Simulation summary

B3LYP-D4/C-PCM with no outer waters gives the aqueous [Mn(OH)₃(H₂O)]⁻ ion (distorted tetrahedral, sextet) an oxygen–hydrogen bond length for the most positive hydrogen of 0.971 Å, a zero-point energy (ZPE) of 151.0 kJ/mol and a CN(Mn) of 4.
B3LYP-D4/C-PCM with no outer waters predicts that [TiO(C₂H₄O₂)(H₂O)₄]²⁺ in aqueous solution (distorted octahedral, singlet, ligand bound by 1 carboxyl O, protonated at carboxyl O; ligand, in any protonation state: acetate) has an oxygen–hydrogen bond length for the most positive hydrogen of 0.972 Å, a zero-point energy (ZPE) of 430.7 kJ/mol and a CN(Ti) of 6.
B3LYP-D4/C-PCM with no outer waters predicts that the water-solvated [AuCl₂(OH)(H₂O)] complex (S = 0 state in square-planar geometry) has an oxygen–hydrogen bond length for the most positive hydrogen of 0.977 Å, a zero-point energy (ZPE) of 108.2 kJ/mol and a CN(Au) of 4.
B3LYP-D4/C-PCM with no outer waters gives aqueous [RuF3(OH)(H2O)2] (octahedral, triplet) an oxygen–hydrogen bond length for the most positive hydrogen of 0.974 Å, a zero-point energy (ZPE) of 186.6 kJ/mol and a CN(Ru) of 6.
B3LYP-D4/C-PCM with no outer waters gives the [Ga(C₂H₆O₂)(H₂O)₄]³⁺ complex in water (octahedral, singlet, ligand bound by 2 alcohol OH, protonated at coordinated alcohol O ×2; ligand, in any protonation state: ethylene glycol) an oxygen–hydrogen bond length for the most positive hydrogen of 0.975 Å, a zero-point energy (ZPE) of 501.1 kJ/mol and a CN(Ga) of 6.
B3LYP-D4/C-PCM with no outer waters gives the water-solvated [Zn(C₄H₅NO₄)(H₂O)₃] complex (octahedral, singlet, ligand bound by 1 amine N and 2 carboxyl O; ligand, in any protonation state: iminodiacetate) an oxygen–hydrogen bond length for the most positive hydrogen of 0.971 Å, a zero-point energy (ZPE) of 455.0 kJ/mol and a CN(Zn) of 6.
B3LYP-D4/C-PCM with no outer waters predicts that aqueous [NiCl2(H2O)4]⁺ (octahedral, doublet) (remark: spin-contaminated) has an oxygen–hydrogen bond length for the most positive hydrogen of 0.972 Å, a zero-point energy (ZPE) of 265.2 kJ/mol and a CN(Ni) of 6.
B3LYP-D4/C-PCM with no outer waters predicts that the aqueous [PtCl₃(H₂O)]⁻ ion (S = 0 state in square-planar geometry) has an oxygen–hydrogen bond length for the most positive hydrogen of 0.975 Å, a zero-point energy (ZPE) of 75.1 kJ/mol and a CN(Pt) of 4.
B3LYP-D4/C-PCM with no outer waters gives aqueous [Pb(C6H5N3)(H2O)4]²⁺ (roughly square pyramidal, singlet, ligand bound by 1 ring N, protonated at ring N; ligand, in any protonation state: benzotriazole) an oxygen–hydrogen bond length for the most positive hydrogen of 0.972 Å, a zero-point energy (ZPE) of 534.0 kJ/mol and a CN(Pb) of 5.
B3LYP-D4/C-PCM with no outer waters predicts that the aqueous [CrF₄(H₂O)₂]⁻ ion (octahedral structure, 2S + 1 = 4) has an oxygen–hydrogen bond length for the most positive hydrogen of 0.972 Å, a zero-point energy (ZPE) of 149.7 kJ/mol and a CN(Cr) of 6.
B3LYP-D4/C-PCM with no outer waters predicts that aqueous [Fe(CN)2(H2O)4]⁺ (octahedral, sextet, ligand bound by 2 C; ligand, in any protonation state: cyanide) has an oxygen–hydrogen bond length for the most positive hydrogen of 0.973 Å, a zero-point energy (ZPE) of 298.4 kJ/mol and a CN(Fe) of 6.
B3LYP-D4/C-PCM with no outer waters predicts that [Sn(NH₃)₂(H₂O)₂]²⁺ in aqueous solution (distorted seesaw, singlet) has an oxygen–hydrogen bond length for the most positive hydrogen of 0.972 Å, a zero-point energy (ZPE) of 326.9 kJ/mol and a CN(Sn) of 4.
B3LYP-D4/C-PCM with no outer waters gives the water-solvated [Ta(CHO₂)(OH)₄(H₂O)] complex (distorted octahedral, singlet, ligand bound by 1 carboxyl O; ligand, in any protonation state: formate) an oxygen–hydrogen bond length for the most positive hydrogen of 0.971 Å, a zero-point energy (ZPE) of 261.3 kJ/mol and a CN(Ta) of 6.
B3LYP-D4/C-PCM with no outer waters gives aqueous [Au(C2H4O2)(OH)(H2O)2]²⁺ (square planar, singlet, ligand bound by 1 carboxyl O, protonated at carboxyl O; ligand, in any protonation state: acetate) an oxygen–hydrogen bond length for the most positive hydrogen of 0.980 Å, a zero-point energy (ZPE) of 337.6 kJ/mol and a CN(Au) of 4.
B3LYP-D4/C-PCM with no outer waters gives the aqueous [TeO(HO₂)₃(OH)₂]⁻ ion (octahedral, singlet, ligand bound by 3 O, protonated at O ×3; ligand, in any protonation state: peroxide) an oxygen–hydrogen bond length for the most positive hydrogen of 0.977 Å, a zero-point energy (ZPE) of 211.1 kJ/mol and a CN(Te) of 6.
B3LYP-D4/C-PCM with no outer waters predicts that the aqueous [CrF₂(OH)₂(H₂O)₂]⁻ ion (octahedral structure, 2S + 1 = 4) has an oxygen–hydrogen bond length for the most positive hydrogen of 0.971 Å, a zero-point energy (ZPE) of 203.6 kJ/mol and a CN(Cr) of 6.